NbCr in Pm-3m, #221, neutral Cr antisite on the Nb site (CrNb), 32-atom supercell, Cr-rich conditions
functional: DFT-LDA
remark: doubtful: it includes the strain energy of another functional's geometry
defect formation enthalpy ΔHf: 0.99 eV